DFT results

| Formula | System | measured | Theory | Result |
|---|---|---|---|---|
| WSe2 | sheet | - | PBEsol | electron effective mass 0.35 electron masses |
| wurtzite AlP | - | AlP (cubic, F-43m): density = 2.4 g/cm³ (300 K) | r²SCAN | density 2.348 g/cm³; mean distance to the nearest neighbour 2.367 Å; lattice constant a 3.862 Å; lattice constant c 6.345 Å; mean distance from the Al site to its 4 nearest neighbours 2.370 Å |